| compound | space group | case | theory | remark | result |
|---|---|---|---|---|---|
| Ga0.75Al1.25O3 | C2/m, no. 12 | random solid solution | r²SCAN | - | mean Ga–O NN distance 1.93 Å; mean Al–O NN distance 1.87 Å |
| rhombohedral Bi2Se3 | R-3m | self-trapped electron | r2SCAN+rVV10 | no self-trapped carrier was found | energy gain of the trapped state over the delocalized state 0.00 eV |
| Mg2HgSe3 | Cc, no. 9 | Al-for-Mg substitution (Al_Mg), site 4a at 0 0.08 0 | r2SCAN+rVV10 with HSE06 band edges | - | (+1/0) defect level above the top of the valence band 2.17 eV; (+1/0) defect level below the bottom of the conduction band 0.03 eV |
| V2CP MAX phase | P63/mmc, no. 194 | neutral vacancy on the vanadium sublattice (v_V), V-rich | r²SCAN | - | defect formation energy 3.68 eV |
| Ag2In2SeS3 | C2, no. 5 | In-on-Ag antisite (In_Ag) | r2SCAN+rVV10 with HSE06 band edges | further charges may be stable | (+2/0) defect level above the top of the valence band 1.24 eV; (+2/0) defect level below the bottom of the conduction band 0.11 eV |
| rock salt magnesium sulphide | - | Al-for-Mg substitution (Al_Mg), in the growth that favours it most | r2SCAN with HSE06 band edges | further charges may be stable | defect formation energy at the valence band maximum (q = +1) -1.84 eV; defect formation energy at the valence band maximum (q = -1) 5.34 eV |
| gallium vanadate | Cmcm, no. 63 | Ga interstitial (Ga_i) | r2SCAN with HSE06 band edges | - | photoluminescence linewidth at 300 K for recombination of a valence-band hole with the defect in charge state +1 0.58 eV |
| MoO(PO4) | P4/n, no. 85 | - | r2SCAN+U+rVV10 | - | magnetization M 0.14 μB/atom |